Task: estimate the RPBE ΔSCF on r2SCAN+rVV10 geometries result for a surface Ta atom (bonded to 10 Ta, and to Cl and Si of the adsorbate; 0.1 Å above the adsorbate-free surface's top heavy atom; Ta-Ta 2.82 to 3.39 Å, Ta-adsorbate Cl 2.64 Å, Ta-adsorbate Si 2.79 Å) beside reacted SiCl4 (split into ClSi (on Ta) and 3 × Cl (on Ta)) on bare Ta(110) surface (at a coverage of 0.81/nm²) (remark: its lab check passed, but had no case like this; other products may be lower).
Answer: Ta 4f7/2 core-level binding energy relative to EF (calibrated against one experimental peak) 22.16 eV and tantalum 4f7/2 core-electron binding energy shift (ΔCEBE) from the same level in the substrate 0.59 eV

Task: estimate the r2SCAN ΔSCF on r2SCAN+rVV10 geometries result for a surface Ta atom (bonded to H and 3 N, and to O of the adsorbate; level with the adsorbate-free surface's top heavy atom) beside reacted hexafluoroacetylacetone (enol) (split into C5HF6O2 (on Ta) and H (on Ta)) on bare θ-TaN(0001), ending in Ta (at a coverage of 1.12/nm²) (remark: its lab check passed, but had no case like this; the surface is metastable, as it has a lower form; its calibration, in a metal, may not carry over; other products may be lower).
Answer: Ta 4f7/2 core-level binding energy relative to EF (calibrated against one experimental peak) 23.13 eV

Task: estimate the HSE06 ΔSCF on r2SCAN+rVV10 geometries result for a Ta atom (in C8H24N4Ta; bonded to 4 N, and to Ge of the surface) of the adsorbed product of the step Ta(NMe2)5 → Ta(NMe2)4* + NMe2* on bare Ge(100), with buckled dimers (p(2×2)) (coverage 0.78 per nm²) (remark: its lab check passed, but had no case like this; its calibration, in a metal, may not carry over; the product may have lower forms; less sure, as electrons probably drifted into a level that the hole pulls down; less sure for a transition metal in a compound).
Answer: Ta 4f7/2 BE (vs. E_vac of the adsorbate-free surface, one-point calibration to experiment) 29.49 eV

Q: What does PBEsol ΔSCF on r2SCAN+rVV10 geometries give for a surface Ta atom (bonded to 5 O, and to O of the adsorbate; 3.8 Å below the adsorbate-free surface's top heavy atom) beside intact adsorbed MeOH on amorphous Ta₂O₅ with a surface OH density of 4.7 nm⁻² (at a coverage of 0.79/nm²) (remark: its lab check passed, but had no case like this; one small patch, and a learned potential made the glass; the surface is metastable, as it has a lower form; its calibration, in a metal, may not carry over; less sure for a transition metal in a compound)?
A: The Ta 4f7/2 BE (vs. E_vac of the adsorbate-free surface, one-point calibration to experiment) is 30.28 eV.